First-principles data

r²SCAN predicts that Nd2Sn2O7 (Fd-3m) (at 600 K) has a 100 × F_cubic/F_harmonic at classical thermal displacements of 20, a percent 4-phonon contribution to τ⁻¹ of heat-carrying phonons of 13 and a coherences' conductivity κC as a percentage of total lattice thermal conductivity of 20.
r²SCAN predicts that 4H-SiC (P63mc) (at 300 K) has a 100 × F_cubic/F_harmonic at classical thermal displacements of 10, a percent 4-phonon contribution to τ⁻¹ of heat-carrying phonons of 1 and a coherences' conductivity κC as a percentage of total lattice thermal conductivity of 0.00.
r²SCAN predicts that L10-ordered MnGa (at 300 kelvin) has a 100 × F_cubic/F_harmonic at classical thermal displacements of 18, a percent 4-phonon contribution to τ⁻¹ of heat-carrying phonons of 17 and a coherences' conductivity κC as a percentage of total lattice thermal conductivity of 0.00.
r²SCAN gives tetragonal copper iron tin sulfide (Cu2FeSnS4) (P-42m) (at 300 kelvin) a 100 × F_cubic/F_harmonic at classical thermal displacements of 22, a percent 4-phonon contribution to τ⁻¹ of heat-carrying phonons of 17 and a coherences' conductivity κC as a percentage of total lattice thermal conductivity of 1.